Simulation summary

At the r2SCAN+rVV10 level, La5P4Br [I4/m, #87] shows a work of adhesion to Al(001) (r2SCAN+rVV10) of 1.35 J m-2.

At the r2SCAN+rVV10 level, ZrB3 [R-3m, #166] (partner: Al(001)) shows a work of adhesion to Al(001) (r2SCAN+rVV10) of 2.58 J m-2.

According to r2SCAN+rVV10, Ta3B2C [Cmmm, #65] (partner: Al(001)) has a work of adhesion to Al(001) (r2SCAN+rVV10) of 2.50 J m-2, a r2SCAN+rVV10 wetting ratio with Al(001) of 1.02 and an Al(001) interface energy σ_int from r2SCAN+rVV10 of 0.88 J m-2.

At the r2SCAN+rVV10 level, YGa2 [I4_1/amd, #141] (partner: Al(001)) shows a work of adhesion to Al(001) (r2SCAN+rVV10) of 1.87 J m-2, a r2SCAN+rVV10 wetting ratio with Al(001) of 0.76 and an Al(001) interface energy σ_int from r2SCAN+rVV10 of 0.63 J m-2.

According to r2SCAN+rVV10, HfTaC2 [R-3m, #166] (partner: Al(001)) has a work of adhesion to Al(001) (r2SCAN+rVV10) of 1.78 J m-2, a r2SCAN+rVV10 wetting ratio with Al(001) of 0.73 and an Al(001) interface energy σ_int from r2SCAN+rVV10 of 1.52 J m-2.

At the r2SCAN+rVV10 level, tetragonal ZrAl3 shows a work of adhesion to Al(001) (r2SCAN+rVV10) of 3.18 J m-2 and a r2SCAN+rVV10 wetting ratio with Al(001) of 1.30.